DFT results

[r²SCAN+SOC] Hf₅Ti₂C₃N₄ (R3m) (remark: doubtful: the average over energy may be far from the value at the Fermi level itself, and can even change the other way): D(E) averaged from about 0.4 eV below to about 0.4 eV above EF = 0.267 states/eV per atom
[r²SCAN+SOC] MgZrPtAg (F-43m), (110) surface, 7.0 Å film: work function Φ = 4.0 eV